We ran r²SCAN on monoclinic H$_4$FeO$_2$Cl$_2$ [C2/m, #12] (+3% uniaxial strain along [001]) and found that its largest on-site spin moment is 3.640 Bohr magnetons.
We ran PET-OMat-S (machine-learned potential) on SrZn2Te3 [P-3m1] and found that its G$_H$ is 16.52 GPa, its Hill-averaged Young's modulus is 43.90 GPa, its C11 is 61.73 GPa, its C12 is 34.14 GPa, its C13 is 29.62 GPa and its C33 is 75.47 GPa.
We ran rev-vdW-DF2 on cubic Sc$_6$MgZnO$_2$ [Fm-3m, #225] (-0.8% biaxial strain in the (110) plane) and found that its computed energy gap is 0.0 eV.
We ran r2SCAN+rVV10 on orthorhombic SiSe$_2$ [Ibam, #72] (-1.5% uniaxial strain along [100]) and found that its computed minimum direct band gap is 2.567 eV.
When monoclinic Sr$_3$TeS$_6$ [C2/m, #12] is calculated with r²SCAN (remark: doubtful: the gap is so narrow that the bands may be inverted), the hole effective mass (harmonic mean over directions) is 1.450 mₑ.
When HfSi4C3Ge2 [Imm2] is calculated with LAK, the computed energy gap is 0.0 eV.
When MgSnP2O8 [C2/m] is calculated with HSE06+BSE, the binding energy of the lowest Q = 0 exciton is 0.712 eV and the refractive index n at 589 nm with electron-hole interaction is 1.788.
When orthorhombic CaBrCl [Cmmm, #65] is calculated with rev-vdW-DF2, the hole effective mass (harmonic mean over directions) is 2.030 mₑ.
When kyanite (Al2SiO5) [P-1] (+2% biaxial strain in the (001) plane) is calculated with HSE (remark: doubtful: a label or description may not fit the structure that was computed), the computed energy gap is 7.4 eV. In experiments on unstrained Al2SiO5 (kyanite, P-1), the band gap is 9.4 eV (300 K, normal-incidence specular reflectance).
We ran SCAN on tetragonal CsKH$_2$Br$_4$ [I422, #97] and found that its atomic volume is 31 A^3/atom.
We ran r²SCAN on hexagonal NpI$_3$ [P6$_3$/m, #176] (remark: not the ground state; doubtful) and found that its hole effective mass (harmonic mean over directions) is 4.627 mₑ, its G$_H$ is 10.04 GPa, its Hill-averaged Young's modulus is 25.72 GPa, its C11 is 25.19 GPa, its C12 is 11.23 GPa and its C13 is 24.69 GPa.
When tetragonal ZrMnPd$_6$ [P4/mmm, #123] (on the lattice of TaMnPd6) is calculated with MACE-MPA-0 (machine-learned potential), the C44 is 103.9 GPa, the Poisson's ratio (Voigt–Reuss–Hill average) is 0.312, the aggregate compressional wave velocity V$_P$ is 5.207 km/s, the transverse wave speed c$_T$ in a polycrystalline solid is 2.719 km/s and the Debye temperature from elastic constants is 363.4 K.
We ran r²SCAN on orthorhombic Na$_3$NpO$_4$ [Fmmm, #69] and found that its formation energy per atom is -2.5 eV atom⁻¹.
When BaCdBiBr [P4/nmm] is calculated with vdW-DF-C09 (remark: without LO-TO splitting), the highest optical phonon frequency at Γ is 148 cm⁻¹.
We ran PET-OMat-S+D3(BJ) (machine-learned potential) on orthorhombic Ca$_2$LaInS$_4$ [Imma, #74] (Imma order with 62% unlike pairs) and found that its transverse wave speed c$_T$ in a polycrystalline solid is 2.555 km/s and its Debye temperature from elastic constants is 291.9 K.
When trigonal BaHfPd$_2$Sb$_2$ [P-3m1, #164] is calculated with GGA-PBEsol, the density of states N(E) averaged over approximately E$_F$ ± 0.2 eV is 0.378 states/eV per atom.